DFT results

We ran DFT-PBEsol on the (100) surface of C11b Cr2Al [I4/mmm] (4.4 Å film) (remark: doubtful) and found that its computed band gap is 0.00 eV. We ran rev-vdW-DF2 on neutral antisite tungsten on the tellurium sublattice in NbWS₂Te₂ [#187] (24-atom supercell) and found that its mean outward shift of the defect site's first shell of neighbours is -0.053 Å and its largest shift of a host atom is 0.070 Å. We ran PBE+D3(BJ) on an isolated sheet of tetragonal BiOI (number of layers: 2) and found that its ionization potential is 6.27 eV. We ran mBJ on Na₄MgZnSi₂O₈ [#1] and found that its electron effective mass is 0.56 m_e. When the (100) face of CoFe [#65] (t_film = 7.1 Å) is calculated with DFT-PBE, the mean distance to the nearest neighbour is 2.399 Å, the distance between the film's outermost nuclei is 5.575 Å and the shortest distance between two atoms is 2.375 Å. We ran DFT-PBEsol on a boron-on-carbon substitution in TaNbCN [#156] (substituted fraction x = 1/9) and found that its lattice constant a is 3.020 Å, its lattice constant c is 5.438 Å, its mean distance from the doped site to its 6 nearest neighbours is 2.213 Å and its change in volume per atom is 0.535 %. When the (110) face of ordered Sn₀.₂₅Si₀.₂₅Ge₀.₅ [#122] (4.2 Å layer with hydrogen surface passivation) is calculated with DFT-r2SCAN, the surface energy relative to the bulk and H2 molecules is 0.318 J/m². When a neutral nitrogen vacancy in CaN₂ [#139] (24-atom supercell, N-rich conditions) is calculated with DFT-PBE, the formation energy is 0.09 eV. We ran DFT-PBEsol on a cobalt-on-germanium substitution in 2H-GeC (substituted fraction x = 1/24) and found that its computed widest gap near the Fermi level is 1.042 eV and its computed gap between filled and empty levels is 0.044 eV. We ran PET-OMat-S (machine-learned potential) on the (10-10) face of wurtzite AlSb [#186] (t_film = 15.2 Å) and found that its surface energy is 0.48 J/m2. When Ba₂SnTiO₆ [#38] is calculated with DFT-PBEsol, the lattice constant a is 8.036 Å, the lattice constant b is 5.768 Å and the lattice constant c is 5.792 Å. We ran DFT (LDA) on an oxygen-on-nitrogen substitution (next to 1 Al, 2 Ga and 1 Sc) in ScGaAl₂N₄ [#6] (+1.6% biaxial strain in the (001) plane ({10-10} of the parent hexagonal lattice), 25% O doping) (remark: doubtful) and found that its net spin moment of the cell is 0.000 μB and its largest spin moment on one atom is 0.000 μB. When the (110) face of NaS₂ [#122] (t_film = 3.4 Å) is calculated with DFT-PBE, the surface energy is 0.20 J/m2. When the (100) face of ThCoSi₃ [#107] (t_film = 8.3 Å) is calculated with DFT-r2SCAN, the surface energy is 1.39 J/m2. When HfZrCl8 [P2] is calculated with HSE06@PBE, the computed band gap is 5.23 eV. We ran WC on the (11-20) face of CaBe₂As₂ [#164] (t_film = 5.8 Å) (remark: doubtful: it includes the strain energy of another functional's geometry) and found that its surface energy is 0.92 J/m2. When the (010) surface of gamma-Y2Si2O7 [P21/c] (10.8 Å film) is calculated with DFT-r2SCAN, the ionization potential is 6.69 eV. We ran DFT-r2SCAN on a gallium-on-aluminum substitution in NaAlSi [#129] (substituted fraction x = 1/8) and found that its density of states within about 0.4 eV of the Fermi level is 0.124 states/eV per atom. When NiRu₃Al₄ [#229] is calculated with PET-OMat-S (machine-learned potential), the shear modulus (Hill average) is 105.1 GPa, the Young's modulus (Hill average) is 265.9 GPa, the highest zone-centre vibration of the computed cell is 366.9 cm⁻¹, the energy of mixing from RuAl and NiAl in the Pm-3m structure is -52.42 meV/atom, the Poisson's ratio (Hill average) is 0.265 and the longitudinal speed of sound in a polycrystal is 6.663 km/s. When the (100) face of ordered Ga₀.₈Al₀.₂As [#82] (t_film = 13.5 Å) is calculated with DFT-PBEsol, the computed band gap is 0.98 eV. Experimentally, Ga0.8Al0.2As (alloy, F-43m) has a band gap of 1.76 eV (film, low temperature, -400 mV bias, photocurrent onset). We ran vdW-DF on the (110) face of thortveitite-type Cd₂V₂O₇ (t_film = 5.5 Å) (remark: doubtful: it includes the strain energy of another functional's geometry) and found that its surface energy is 0.51 J/m2. When Fe2P-type Ni₂P is calculated with DFT-PBEsol, the density of states within about 0.2 eV of the Fermi level is 0.598 states/eV per atom. When a neutral tellurium vacancy (next to 2 Bi and 1 Sb) in a sheet of BiSbTe₃ (20-atom supercell, elemental reference states) is calculated with SCAN (remark: doubtful: it includes the strain energy of another functional's geometry), the formation energy is 1.23 eV. When Ta₄MoWC₂N₄ [#8] is calculated with DFT-r2SCAN, the mean distance from W to its 6 nearest neighbours is 2.147 Å and the mean distance from Mo to its 6 nearest neighbours is 2.159 Å. We ran HSE06@PBE on 2H-AlP and found that its computed band gap is 2.68 eV. When AlP (zincblende, F-43m) is measured, the band gap is 2.43 eV (300 K, indirect). When a nitrogen-on-oxygen substitution (site 3 of 5) in In₂PO₅ [#2] (substituted fraction x = 1/20) is calculated with DFT-PBE, the net spin moment of the cell is 1 μB and the largest spin moment on one atom is 0.067 μB. When a neutral iron vacancy in rhombohedral BiFeO₃ [#161] (30-atom supercell) is calculated with DFT-PBE, the net spin moment of the cell is 0.000 μB and the largest spin moment on one atom is 3.739 μB. We ran WC on a tin-on-indium substitution in Hf₂InC MAX phase [#194] (with 25% tin and +1.5% equibiaxial strain parallel to (0001) in the ordered crystal's frame) and found that its density of states within about 0.4 eV of the Fermi level is 0.282 states/eV per atom. We ran DFT-PBEsol on a neutral Nb vacancy in NbMoC2 [P-3m1] (36-atom cell, from the pure elements) and found that its formation energy is 5.03 eV. When a neutral oxygen vacancy (site 4 of 6) in La₂LuScO₆ [#6] (30-atom supercell) is calculated with DFT-PBEsol, the largest shift of a host atom is 0.181 Å. We ran PET-OMAD-S (machine-learned potential) on neutral antisite tin on the germanium sublattice in Mg₂SnGeO₆ [#146] (40-atom supercell, elemental reference states) and found that its formation energy is 0.46 eV. When a neutral O vacancy (next to 6 Mg) in MgCdZnO3 [P-3m1] (48-atom cell, from the pure elements) is calculated with DFT-PBE, the formation energy is 5.65 eV.